At the r2SCAN molecular dynamics level, a recoiling Te atom in Sb2Te3 (tetradymite structure, bonded to 6 Sb, 140-atom cell at 0 K, at r2SCAN+rVV10's lattice, kicked along [-0.35 1 -0.65 0.03], 36° from pointing at a bonded neighbour, on a line that passes 0.9 Å from the Te atom 4.2 Å ahead, one trajectory after a recoil of 10.9 eV) shows a displacement of the primary knock-on atom from its lattice site at 7.97 fs of 0.32 angstrom, a displacement of the primary knock-on atom from its lattice site at 10.77 fs of 0.43 angstrom, a displacement of the primary knock-on atom from its lattice site at 16.46 fs of 0.66 angstrom, a displacement of the primary knock-on atom from its lattice site at 25.39 fs of 0.99 angstrom, a displacement of the primary knock-on atom from its lattice site at 35.35 fs of 1.32 angstrom and a displacement of the primary knock-on atom from its lattice site at 51.97 fs of 1.74 angstrom.
At the r2SCAN molecular dynamics level, a recoiling O atom in InGaZnO4 (layered, Ga/Zn-ordered structure, axes b < a < c, bonded to 1 Ga and 3 In, 182-atom cell at 0 K, kicked along [1 -0.25 -0.31], 65° from pointing at a bonded neighbour, on a line that passes 0.7 Å from the O atom 4.5 Å ahead, one trajectory after a recoil of 13.1 eV) (remark: may be off, as a trajectory didn't conserve energy well) shows a displacement of the primary knock-on atom from its lattice site at 28.23 fs of 2.65 angstrom, a displacement of the primary knock-on atom from its lattice site at 42.92 fs of 3.17 angstrom, a displacement of the primary knock-on atom from its lattice site at 63.68 fs of 3.59 angstrom, a displacement of the primary knock-on atom from its lattice site at 92.76 fs of 3.77 angstrom, a displacement of the primary knock-on atom from its lattice site at 139.69 fs of 3.74 angstrom and a displacement of the primary knock-on atom from its lattice site at 207.63 fs of 3.70 angstrom.